Simulation summary

crystal & space group & functional & enthalpy of formation [eV per atom] \\
\hline
trigonal TiTaAlC & P$\bar{3}$m1 & PET-OMAD-S (machine-learned potential) & -0.68 \\
Ge3SeS5 & R3 & rVV10 & -0.25 \\